* monoclinic La5TlSe3S (Cm): DFT-r2SCAN mean bond length at the Se site for 6-fold coordination 3.085 Å, mean bond length at the S site for 6-fold coordination 3.034 Å
* monoclinic Bi6Sb4SeS (C2/m): DFT-r2SCAN mean bond length at the Se site for 6-fold coordination 3.124 Å, mean bond length at the S site for 6-fold coordination 3.060 Å